When the initial uptake of tetrakis(tert-butoxo)hafnium after the inhibitor acetic acid (100 Pa; a full layer wherever it stays) on bare W(110) vs. amorphous Si3N4 (4.3 nm⁻² NH2, 4.3 nm⁻² NH) (at 10 Pa precursor) is calculated with transition-state theory on r2SCAN+rVV10 (no better than guessing on published processes) (remark: this method missed its lab check on sticking probabilities; first steps on ideal surfaces, not a film's selectivity; one patch of a glass that a learned potential made; the slab has a lower form; this approach missed its lab check on selectivity; uptake on Si3N4 is rough; uptake on W(110) is rough), the lg of the substrate-to-substrate uptake rate ratio, W(110) divided by Si3N4, T = 150 °C is -33.7, the lg of the substrate-to-substrate uptake rate ratio, W(110) divided by Si3N4, T = 250 °C is -27.4 and the lg of the substrate-to-substrate uptake rate ratio, W(110) divided by Si3N4, T = 350 °C is -23.0.